At the r2SCAN meta-GGA level, BaO (barium oxide) in P63/mmc (starting from the wurtzite structure) shows an energy relative to the rocksalt structure of 42.00 meV/atom.